We ran rev-vdW-DF2 on NMe2Pr adsorbed on bare Cu(111) (coverage 1.14 per nm², intact) and found that its closest bonding distance of adsorbate N to surface Cu is 2.28 Å.